{"compound": "Ir₅Pt", "space_group": "No. 123", "method": "r²SCAN", "electronic DOS in a window of about ±0.2 eV centered on the Fermi energy [states/eV per atom]": 0.977}
{"compound": "RuIr3Co", "system": "(001) film, about 10 Å thick (on the ordered crystal's own axes)", "method": "r²SCAN", "remark": "doubtful", "electronic DOS in a window of about ±0.2 eV centered on the Fermi energy [states/eV per atom]": 1.033, "electron spin polarization in an energy window around E_F [%]": -5.59, "highest spin moment of any atom [μ_B]": 1.903}
{"compound": "MoNb₅Ti₂", "space_group": "No. 139", "method": "rev-vdW-DF2", "electronic DOS in a window of about ±0.2 eV centered on the Fermi energy [states/eV per atom]": 1.583}
{"compound": "Y3Ag2Al", "space_group": "P4/mmm", "system": "(110) surface, 7.5 Å film", "method": "SOGGA", "electronic DOS in a window of about ±0.2 eV centered on the Fermi energy [states/eV per atom]": 1.109}
{"compound": "Pt₂RuSc₃", "space_group": "No. 123", "method": "PBEsol", "electronic DOS in a window of about ±0.2 eV centered on the Fermi energy [states/eV per atom]": 0.369, "G_Hill [GPa]": 58.67, "VRH-averaged elastic modulus E [GPa]": 156.6, "stiffness matrix element C11 [GPa]": 220.4, "stiffness matrix element C12 [GPa]": 143.0, "stiffness matrix element C13 [GPa]": 111.2}
{"compound": "AgRh₂Zr₂", "space_group": "No. 127", "method": "HSE06", "remark": "doubtful", "electronic DOS in a window of about ±0.2 eV centered on the Fermi energy [states/eV per atom]": 0.602}
{"compound": "AsFeMn(101̄0) surface", "space_group": "No. 189", "system": "d_slab = 16.1 Å", "method": "PBEsol", "electronic DOS in a window of about ±0.2 eV centered on the Fermi energy [states/eV per atom]": 0.527, "electron spin polarization in an energy window around E_F [%]": -43.63, "highest spin moment of any atom [μ_B]": 3.325}
{"compound": "GeHf₂N(112̄0) surface", "space_group": "No. 194", "system": "d_slab = 8.0 Å", "method": "PBEsol", "electronic DOS in a window of about ±0.2 eV centered on the Fermi energy [states/eV per atom]": 0.431}
{"compound": "Al₂MnPd(110) surface", "space_group": "No. 123", "system": "d_slab = 4.0 Å", "method": "PBEsol", "electronic DOS in a window of about ±0.2 eV centered on the Fermi energy [states/eV per atom]": 0.654, "electron spin polarization in an energy window around E_F [%]": -30.59, "highest spin moment of any atom [μ_B]": 2.922}
{"compound": "Al₂Co₃Mo(101) surface", "space_group": "No. 123", "system": "d_slab = 10.5 Å", "method": "HSE06", "electronic DOS in a window of about ±0.2 eV centered on the Fermi energy [states/eV per atom]": 0.259}
{"compound": "Al₅CuIrNi₃(110) surface", "space_group": "No. 99", "system": "d_slab = 6.2 Å", "method": "HISS", "electronic DOS in a window of about ±0.2 eV centered on the Fermi energy [states/eV per atom]": 0.333}
{"compound": "As₂CuY₂(112̄0) surface", "space_group": "No. 194", "system": "d_slab = 4.1 Å", "method": "r²SCAN", "electronic DOS in a window of about ±0.2 eV centered on the Fermi energy [states/eV per atom]": 0.534}
{"compound": "B₄NbTi₂", "space_group": "No. 71", "method": "r2SCAN+SOC", "electronic DOS in a window of about ±0.2 eV centered on the Fermi energy [states/eV per atom]": 0.285}
{"compound": "Ga₂IrSc(110) surface", "space_group": "No. 63", "system": "d_slab = 7.7 Å", "method": "PBEsol", "electronic DOS in a window of about ±0.2 eV centered on the Fermi energy [states/eV per atom]": 0.599}
{"compound": "InRh₂Ta₂", "system": "(001)-cut slab, thickness ≈ 8 Å, indices referred to the ordered cell, Mo substituted for the outermost Ta", "method": "r²SCAN", "electronic DOS in a window of about ±0.2 eV centered on the Fermi energy [states/eV per atom]": 1.357}
{"compound": "HfZrV2Se8", "space_group": "C2/m", "system": "sheet, 1 layer", "method": "LDA", "electronic DOS in a window of about ±0.2 eV centered on the Fermi energy [states/eV per atom]": 0.585, "electron spin polarization in an energy window around E_F [%]": 79.40, "highest spin moment of any atom [μ_B]": 1.078}